Computed values

Task: estimate the LDA result for a (010)-oriented ordered Mg0.5Cd0.5S0.75Se0.25 surface (space group Cm) (d_slab = 4.1 Å).
Answer: E_vac − E_CBM 3.73 eV

Task: estimate the HSE12s result for a (10-10)-oriented HfTaN2 surface (space group P-3m1) (d_slab = 7.7 Å) (remark: doubtful: it includes the strain energy of another functional's geometry).
Answer: surface energy 1.80 J m-2

Task: estimate the PET-OMAD-S (machine-learned potential) result for Ir3RhAl4 (space group I4/mmm).
Answer: wavenumber of the lowest-lying optical phonon at the Brillouin zone centre (negative if imaginary) 111.9 cm⁻¹

Task: estimate the HISS+SOC result for a (11-20)-oriented RbBS2 surface (space group R-3c) (d_slab = 7.9 Å) (remark: doubtful: it includes the strain energy of another functional's geometry).
Answer: surface energy 0.21 J m-2

Q: What does LDA give for Ti2Mo (space group I4/mmm)?
A: The electronic density of states near the Fermi level (within about 0.2 eV) is 1.673 states/eV per atom and the mean Fermi velocity ⟨v_F⟩ is 2.565 10⁵ m/s.

Task: estimate the r²SCAN result for BaCa3Sb2O (space group I4mm).
Answer: directional harmonic mean hole mass ⟨1/m_h*⟩⁻¹ 0.280 m₀, arithmetic mean of the Voigt and Reuss shear moduli 26.12 GPa, VRH-averaged elastic modulus E 64.11 GPa, elastic stiffness coefficient c11 91.53 GPa, elastic stiffness coefficient c12 29.12 GPa and elastic stiffness coefficient c13 24.15 GPa

Task: estimate the r²SCAN result for a neutral vacant K site (Va_K) in K2CdN12 (space group C2/m) (cell size N_atoms = 45).
Answer: largest on-site spin moment 0.059 Bohr magnetons

Task: estimate the r²SCAN result for substitutional I on the Te site (I_Te) in HfTeH2 (space group R3m) (sublattice concentration 1/16).
Answer: cell length a 3.581 angstrom, c 14.98 angstrom, ⟨d_NN⟩ (dopant site, 11-fold coordination) 2.986 angstrom and lattice volume change on a per-atom basis 0.272 %

Task: estimate the r²SCAN result for Ni6ZnAl8 (space group R-3).
Answer: cell length a 6.936 angstrom and c 14.60 angstrom

Task: estimate the PBEsol result for a (110)-oriented MgSc4Ag surface (space group P4/mmm) (d_slab = 9.2 Å).
Answer: workfunction 3.28 eV

Q: What does r²SCAN give for ordered Ba0.5Ca0.5MgPH (space group Imma)?
A: The V/N is 19.9 Å³ per atom.

Task: estimate the mBEEF result for a two-dimensional structure of CuRuBr6 (space group C2/m) (2L).
Answer: largest on-site spin moment 1.378 Bohr magnetons

Task: estimate the HSE06 result for a (10-10)-oriented Sc4Ni2ZnGa surface (space group R-3m) (d_slab = 5.3 Å).
Answer: computed electronic band gap 0.00 eV

Task: estimate the BEEF-vdW result for MoNi3 (space group P6_3/mmc).
Answer: electronic density of states near the Fermi level (within about 0.2 eV) 1.080 states/eV per atom

Q: What does r²SCAN give for a (001)-oriented CaPd2Sb surface (space group Pnma) (d_slab = 9.1 Å)?
A: The surface energy is 1.02 J m-2.

Task: estimate the r2SCAN+D3(BJ) result for Nb substituting for Ti in B2 TiRu (space group Pm-3m) (1 in 16).
Answer: electronic density of states near the Fermi level (within about 0.4 eV) 0.297 states/eV per atom